First-principles data

Mg₂Hg (No. 62) (after r2SCAN structural relaxation, unit cell with b < a < c) was studied in r²SCAN + SOC, where its Sharvin conductance per unit area through the (111) plane equals 0.537 ×10¹⁵ S/m².
Within r²SCAN+rVV10, the reaction HfI4 → HfI3* + I* on a-Ta₂O₅ (4.7 OH/nm²) (1.27 nm² supercell) (remark: one patch of a glass that a learned potential made; the saddle covers only part of the step; the slab has a lower form) is found to have a partial charge of the reacting Ta atom at the transition state from Bader analysis of 3.01 e, a partial charge of the reacting O atom at the transition state from Bader analysis of -1.22 e, a partial charge of the reacting Hf atom at the transition state from Bader analysis of 2.35 e and a partial charge of the reacting I atom at the transition state from Bader analysis of -0.61 e.
MoO(PhEt) adsorbed on Mo(110) (PhEt: ethylbenzene) was studied in r²SCAN+rVV10//rev-vdW-DF2 (remark: the same calculation in rev-vdW-DF2 missed its lab check), where its energy of formation from Mo(s), CH₄(g), H₂O(g) and H₂(g) equals 5.04 eV.
Within rev-vdW-DF2, the reaction cyclo[CH(O)CH2CH2CHCHCH2CH2CH]* → cyclo[CCH2CH2CHCH(O)CH2CH2CH]* + H* on Ir(211) (remark: not checked against measurements) is found to have a ΔEr (each adsorbed species calculated separately) of -0.65 eV.